| Crystal | Symmetry | Theory | Modulus of rigidity (Hill average) [GPa] | Polycrystalline Young's modulus (Hill) [GPa] | C11 [GPa] | C12 [GPa] | C13 [GPa] | C33 [GPa] |
|---|---|---|---|---|---|---|---|---|
| Al2 Ga3 In1 N3 P3 | P31m, trigonal | MACE-MPA-0 (machine-learned potential) | 45.69 | 116.8 | 147.0 | 53.09 | 54.50 | 174.1 |